Calculated properties

formula	symmetry	theory	result
Ba1 Mg3 Ni1	Pm-3m	r²SCAN	Bader volume averaged over Ba sites 32.2 Å^3; Bader volume averaged over Mg sites 13.3 Å^3; Bader volume averaged over Ni sites 57.4 Å^3
Mg1 Pd12 Y3	P4/mmm	r²SCAN	E_form -0.77 eV/atom
LiBr·2H2O	P21/c	r2SCAN+SOC	r2SCAN Eg w/ SOC 4.97 eV
Y2Fe2Al	P4/mbm	r²SCAN	interband part of Im ε(ω) at a photon energy of 0.5 eV 58; interband part of Im ε(ω) at a photon energy of 0.75 eV 46; interband part of Im ε(ω) at a photon energy of 1 eV 36; interband part of Im ε(ω) at a photon energy of 1.25 eV 27; interband part of Im ε(ω) at a photon energy of 1.5 eV 21; interband part of Im ε(ω) at a photon energy of 2 eV 21
Cs2CuF8	C2/m	r²SCAN	E_VBM − E_VBM(opposite spin) 0.52 eV; energy separation between the spin-up and spin-down conduction band minima 0.52 eV
KPu2Br5	Immm	r2SCAN+rVV10	electron effective mass along a 0.99 m₀
LaPtGa	P-6m2	r²SCAN	Ga quadrupolar coupling constant CQ (absolute value) 48.5 MHz; Ga NQR frequency ν_NQR (highest line) 24.2 MHz
C₅H₅BBrNO₂	P2₁/c	r2SCAN+rVV10	electron effective mass along [010] 1.9 m₀; me* (20° from [100]) 2.1 m₀; me* at 20° from the ab-plane normal 5.8 m₀
Fe2 Pd1 V1	P4/mmm	r²SCAN	Bader partial charge averaged over V sites 0.97 e; Bader partial charge averaged over Fe sites 0.04 e; Bader partial charge averaged over Pd sites -1.04 e
Ca2Pt4AgSi3	P-4m2	r²SCAN	computed bandgap 0.00 eV
Mo2 O9 Sb1 Sm1	C2/c	r²SCAN	bulk modulus divided by modulus of rigidity 1.83; longitudinal wave velocity 4.22 km/s; sound velocity vT (shear mode) 2.37 km/s; Debye sound velocity vD 2.64 km/s; Debye temp. 311 K; minimum lattice thermal conductivity 0.78 W/mK
Fe10 Mo2 Y1	Immm	r²SCAN	V/N 13.7 Å3/atom
Ir4 Si3 Sr1	P4/mmm	r²SCAN	reflectance dip wavelength 720 nm; reflectance at the dip 41 %
Br6 Ge1 Mg1 Sn1	P4₂nm	r2SCAN+rVV10	Bader volume averaged over Mg sites 6.1 Å^3; Bader volume averaged over Sn sites 23.1 Å^3; Bader volume averaged over Ge sites 17.8 Å^3; Bader volume averaged over Br sites 38.1 Å^3
Ni3 Pt2 Rh1	P4/mmm	r²SCAN	Bader partial charge averaged over Ni sites 0.35 e; Bader partial charge averaged over Rh sites -0.20 e; Bader partial charge averaged over Pt sites -0.43 e
C₁₄H₂₀O₅	P2₁	HSE	computed bandgap 5.43 eV